compound & case & functional & remark & Arrhenius activation energy of the reaction from the adsorbed state (250 °C) [eV] & log10 of the rate constant of the reaction from the adsorbed state in s⁻¹ (250 °C) & log10 of the reverse rate constant in s⁻¹ (250 °C) & log10 of the forward rate per site in s⁻¹, ignoring the reverse reaction (250 °C) \\
\hline
a-SiO2 in the dried state (surface concentration of free OH: 1.4/nm²) with Si sites that are strained and exposed & reaction Ge2H6 → GeH2(GeH3)* + H* (opening one of the surface's Si-O bonds), A = 1.45 nm², P = 10 Pa & transition-state theory on HSE06-D3(BJ)//r²SCAN+rVV10 & r2SCAN+rVV10 missed its lab check on sticking probabilities; one patch of a glass that a learned potential made; the slab has a lower form & 0.67 & 4.7 & 0.7 & -1.5 \\